First-principles data

RPBE//rev-vdW-DF2 predicts that the reaction Al(CH3CH(CH2)CH3)(CH3)* → Al(CH3)* + CH3CH(CH2)CH3* on Al-terminated D023-ZrAl3(110) (remark: no saddle, as the path falls straight to the products; the top lies below the separated reactants or products) has a barrier along the proposed path, relative to the adsorbed reactant of -0.04 eV.